Calculated properties

RPBE gives Si diffusion along the symmetrical [11̄0] tilt boundary (Σ = 3, (111) boundary plane) in face-centred cubic Rh (remark: the same calculation in r2SCAN missed its lab check) an E(substitutional Si) − E(most stable Si state there) of 0.00 eV and a relative energy of the substitutional Si–vacancy pair on Rh sites, referenced to the most stable Si state there of 1.43 eV.